Formula & Symmetry & Theory & Bulk modulus [GPa] \\
\hline
hexagonal Zr3SiB4 & P-6m2 & r2SCAN meta-GGA & 195 \\
tetragonal Y9Hf2N13 & P4/mmm & r2SCAN meta-GGA & 162 \\